Simulation summary

Crystal, Symmetry, Case, Theory, Remark, Result
orthorhombic Ti4Al(100), Imma, slab thickness = 4.4 Å, HSE, -, electronic density of states near the Fermi level (within about 0.2 eV) 1.306 states/eV per atom
MnFe2PdNi2, P4/mmm, -, r²SCAN+rVV10, -, heat of formation -0.1 eV atom⁻¹
CsB2TaO6, Pmn21, "Re substituting for Ta, 1 in 4", r²SCAN+D3(BJ), -, total spin moment per cell 2 μ_B; largest local spin magnetic moment μ_spin 1.012 μ_B
orthorhombic La6AgIn5(010), Cmmm, slab thickness = 8.2 Å, r²SCAN, -, ⟨dNN⟩ 3.358 Å; extent of the slab's atomic coordinates along the surface normal 5.731 Å; shortest interatomic contact 3.325 Å
tetragonal Ti10PtSb5, I422, -, HISS, -, electronic density of states near the Fermi level (within about 0.4 eV) 0.468 states/eV per atom
La5PAs4, Immm, "(010) surface, 9.1 Å film", HSE, doubtful: this k-mesh is coarse for a metal, CBM depth below vacuum 3.7 eV
TaRu, -, "(010) thin film, ≈10 Å thick, Ru → Co substitution at the outermost Ru sites", GGA-PBEsol, -, magnetization M 0.2 Bohr magnetons per atom
trigonal Hf2VCN2(11-20), P3m1, slab thickness = 9.4 Å, HSE, -, work function 3.2 eV
monoclinic Zr2S3(010), C2/m, slab thickness = 10.7 Å, BEEF-vdW, -, calculated VBM–CBM gap 0.0 eV
Cd2Hg3S3Se2, Imm2, -, Stillinger-Weber (force field), -, Hill-averaged shear modulus GH 27.30 GPa; Hill Young's modulus EH 71.12 GPa; ν_VRH 0.303; polycrystalline longitudinal sound velocity 3.749 km s⁻¹; polycrystalline transverse sound velocity 1.994 km s⁻¹; Debye temperature from elastic constants 223.5 K
orthorhombic YTaN2O(110), Pmc2_1, slab thickness = 9.4 Å, r²SCAN+D3(BJ), -, CBM depth below vacuum 3.2 eV
HfZr4C5, I4/mmm, -, HSE, doubtful: it includes the strain energy of another functional's geometry, heat of formation -1.0 eV atom⁻¹
orthorhombic CuCoSnS4, Imma, "Sb incorporated on the Co sublattice (SbCo), sublattice concentration 1/4", BEEF-vdW, "doubtful: the moment doesn't fit the electron count, so bands are partly filled on this k-mesh", total spin moment per cell 1.277 μ_B; largest local spin magnetic moment μ_spin 0.590 μ_B
monoclinic ordered CdS0.6Se0.4, C2, "Cu incorporated on the Cd sublattice (CuCd) (site 1 of 3), sublattice concentration 1/15", MS1, doubtful: it includes the strain energy of another functional's geometry, substitution energy 1.6 eV
rhombohedral Zn2In2O5(11-20), R3m, slab thickness = 5.2 Å, GGA-PBEsol, -, CBM depth below vacuum 4.7 eV
monoclinic Ba2PdPH, P2_1/m, -, mTASK, -, effective mass of electrons 0.76 mₑ
zinc-blende cadmium sulfide, F-43m, "Gd incorporated on the Cd sublattice (GdCd), sublattice concentration 1/16", GGA-PBEsol, -, lattice parameter a 5.866 Å; mean dopant-site bond length (CN = 4) 2.644 Å; ΔV/V (per-atom volumes) 2.173 %
β-magnesium molybdate, C2/m, "Ti incorporated on the Mg sublattice (TiMg) (site 2 of 2), sublattice concentration 1/4", r²SCAN, -, strong-absorption onset (α = 10 μm⁻¹) 0.664 eV; reflectance R at λ = 589 nm 9.560 %; real part of the complex refractive index at 589 nm 1.888; extinction coefficient at 589 nm 0.098; real part of the complex refractive index at 193 nm 1.914; extinction coefficient at 193 nm 0.909
tetragonal Y5AgIn4, P4/mmm, -, r²SCAN+SOC, -, electronic density of states near the Fermi level (within about 0.2 eV) 0.608 states/eV per atom
vanadium oxytrifluoride, -, two-dimensional crystal, DFT-LDA, -, ionization potential 10.1 eV
orthorhombic Sc2IrCoGa4(010), Amm2, slab thickness = 10.2 Å, HISS, -, calculated VBM–CBM gap 0.0 eV
rhombohedral RuCo3Ni3(11-20), R3m, slab thickness = 5.0 Å, SevenNet-0 (machine-learned potential), -, surface energy 2.3 J m-2
hexagonal Zr2V3Pt, P6_3/mmc, -, MACE-MPA-0 (machine-learned potential), without LO-TO splitting, highest Γ-point phonon frequency 207 1/cm
triclinic SrCuW2O8, P-1, -, revM11, doubtful, calculated max. energy gap near EF 9.065 eV
tetragonal NbZnGa(001), P4/nmm, slab thickness = 13.6 Å, r²SCAN+SOC, -, work function 4.3 eV
triclinic Lu3Sb3TeO12, P1, -, r²SCAN+rVV10, doubtful: it includes the strain energy of another functional's geometry, ΔE_mix vs. R-3 Sb6TeO12 and R-3 Lu6TeO12 38.46 meV atom⁻¹
C15 TiCo2, Fd-3m, "Be substituting for Co, 6.25% Be", MS-PBEl, -, electronic density of states near the Fermi level (within about 0.4 eV) 1.268 states/eV per atom
tetragonal MgNb2Ir3, P4/mmm, "neutral Nb on the Mg site (NbMg), 24 atoms/cell", DFT-LDA, -, electronic density of states near the Fermi level (within about 0.4 eV) 0.706 states/eV per atom
cubic Fe3As(111), Pm-3m, slab thickness = 6.2 Å, GGA-PBEsol, -, electronic density of states near the Fermi level (within about 0.2 eV) 0.815 states/eV per atom; spin polarisation of the electronic states near the Fermi level 5.52 %; largest local spin magnetic moment μ_spin 2.413 μ_B; magnetocrystalline anisotropy energy (positive for an easy axis) 0.055 meV atom⁻¹; areal magnetocrystalline anisotropy energy density of the film (easy axis positive) 0.471 mJ/m²; orbital magnetic moment of the most magnetic element 0.055 μ_B
Rb3Na2AuSb2, R-3m, "(10-10) surface, 8.3 Å film", HISS, -, work function 2.6 eV
orthorhombic Mg5Sb, Cmmm, -, HSE12s, -, electronic density of states near the Fermi level (within about 0.4 eV) 0.353 states/eV per atom
tetragonal RhPd8(110), I4/mmm, slab thickness = 17.4 Å, HSE, -, work function 5.1 eV